At the MACE-MPA-0 (machine-learned potential) level, Pd7 Sn1 [Fm3̄m] shows a polycrystalline P-wave velocity of 4.259 km s⁻¹, a polycrystalline transverse sound velocity of 1.978 km s⁻¹ and a θD from the mean sound velocity of 262.8 K. At the PET-OMat-S (machine-learned potential) level, Al2 In4 P1 Sb5 [P3m1] shows an arithmetic mean of the Voigt and Reuss shear moduli of 19.76 GPa, a VRH-averaged elastic modulus E of 51.24 GPa, an elastic constant C11 of 67.67 GPa, an elastic constant C12 of 31.78 GPa, an elastic constant C13 of 23.25 GPa and an elastic constant C33 of 86.41 GPa. According to PET-MAD-S 1.6 (machine-learned potential), Hf1 N1 Y1 Zr2 [P4/mmm] has an elastic constant C44 of 75.69 GPa, a νH of 0.270, a polycrystalline P-wave velocity of 4.869 km s⁻¹, a polycrystalline transverse sound velocity of 2.733 km s⁻¹ and a θD from the mean sound velocity of 334.7 K. According to GGA-PBEsol, Tl3VSe4 [I-43m] (+4.5% biaxial strain in the (111) plane, other dimensions held) has an energy relative to the unstrained structure of 17.66 meV per atom and a half-trace of the in-plane stress tensor (compression negative) of 2.000 GPa. At the HISS+SOC level, Ag1 Ca1 La1 Se1 Te2 [Cmcm] shows a calculated bandgap energy of 1.57 eV. At the N12-SX level, cubic lithium antimonide shows a calculated bandgap energy of 0.88 eV. In the lab, Li3Sb (Fm-3m) shows a band gap of 1.25 eV (β). At the HISS level, Co1 Ir1 Mg1 Zr1 [F4̄3m] (remark: without LO-TO splitting) shows a highest Γ-point phonon frequency of 325 cm-1. According to r²SCAN, Ag2 Ge1 Hg1 Te4 [I4̄2m] (biaxially strained by +0.5% in the (100) plane) has an energy relative to the unstrained structure of 0.191 meV per atom and a half-trace of the in-plane stress tensor (compression negative) of 0.191 GPa. According to GGA-PBEsol, RuCuBi2O6 [R3] (remark: not the ground state; doubtful: the cell's symmetry or starting geometry may have kept it from a lower structure) has a total magnetic moment per atom of 0.12 μB per atom. According to GGA-PBEsol, Au5 Cr1 [C2/m] (remark: not the ground state) has a total magnetic moment per atom of 0.67 μB per atom. At the PET-MAD-S 1.6 (machine-learned potential) level, Ge1 Pd1 Zr1 [P6₃mc] shows an E_f of -0.86 eV atom⁻¹. At the HSE level, AlB3As2P2 [Fmm2] shows a crystallographic density Dx of 3.848 g/cc, a mean NN distance of 2.061 Å, a lattice parameter a of 6.899 Å, a lattice parameter b of 6.959 Å, a c lattice constant of 9.749 Å and an average distance d_avg from B to the 4 nearest atoms of 2.062 Å. According to r²SCAN, Au1 Br3 Na4 [Cmmm] has a hole conductivity effective mass (directional harmonic mean) of 0.821 m_e. According to GGA-PBEsol, As1 Bi1 La2 [R3̄m] has a volume of 31.7 Å³/atom. At the r²SCAN level, Ge2 La1 Mg1 Ni2 [P3̄m1] (lattice fixed to that of MgLaNi₂Si₂) shows an electronic density of states near the Fermi level (within about 0.2 eV) of 0.599 states/eV per atom, a ħω_p (directional average) of 4.604 eV, an ab-plane unscreened plasma frequency of 4.976 eV, an unscreened plasma frequency along c of 3.751 eV, a product of resistivity and electron mean free path, averaged over directions of 11.71 10⁻¹⁶ Ω m² and a (ρλ)_ab of 9.987 10⁻¹⁶ Ω m². At the GGA-PBEsol level, As1 Ca4 Cl1 Te2 [I4/mmm] shows an incompressibility of 38 GPa.